{"compound": "a-HfO2 with a surface OH coverage of 6.7 per nm²", "system": "Si2H6 adsorbed, in-plane cell area 1.19 nm²", "method": "HSE06-D3(BJ)//r2SCAN+rVV10", "remark": "not checked against measurements; one patch of a glass that a learned potential made", "adsorption energy for molecular (undissociated) adsorption, negative if favorable [eV]": -0.79}
{"compound": "bare TiN(100) slab", "system": "Mo(CO)6 adsorbed on a full inhibitor layer of HCOOH (bound by HCOOH → CHO2* + ½ H2; 5.6 per nm²), in-plane cell area 1.78 nm²", "method": "r2SCAN+rVV10", "remark": "not checked against measurements; its electronic state is in doubt", "adsorption energy for molecular (undissociated) adsorption, negative if favorable [eV]": -0.36}